Formula; Symmetry; System; Functional; Remark; Result
Sc3MoN4; P2/c; -; GGA-PBEsol; -; near-Fermi-level density of states (DOS, window half-width ≈ 0.4 eV) 0.209 states/eV per atom
intermetallic Hf4ZrCo5; P4/mmm; -; PET-OMat-S (machine-learned potential); -; lowest q = 0 optical phonon frequency ν_opt (minus sign if imaginary) 40.10 cm⁻¹
CN2Sc6; C2/m; -; HISS; -; calculated electronic band gap 0.00 eV
intermetallic NbOs3; Pm-3m; -; PBEsol+D3(BJ); -; "νH 0.275; longitudinal wave speed cL in a polycrystal 5.750 km s⁻¹; shear sound speed (polycrystalline) 3.203 km s⁻¹; ΘD (elastic) 436.6 K"
Co8Pt; I4/mmm; -; MACE-MPA-0 (machine-learned potential); -; "c44 144.7 GPa; νH 0.275; longitudinal wave speed cL in a polycrystal 5.788 km s⁻¹; shear sound speed (polycrystalline) 3.225 km s⁻¹; ΘD (elastic) 473.0 K"
neptunium disilicide; C2/c; -; rVV10+SOC; -; "near-Fermi-level density of states (DOS, window half-width ≈ 0.4 eV) 1.462 states/eV per atom; max. atomic spin moment ms 3.062 Bohr magnetons; max. abs. orbital moment on a single atom 2.424 Bohr magnetons"
intermetallic RuAl2; I4/mmm; under uniaxial strain of +2% in the [110] direction, other dimensions fixed; r²SCAN; -; "energy relative to the unstrained structure 5.846 meV per atom; longitudinal stress in uniaxial tension (+) or compression (−) 6.801 GPa"
AgAl4NiPtRh; Pmmm; -; GGA-PBEsol; without LO-TO splitting; top zone-centre optical mode 376 cm⁻¹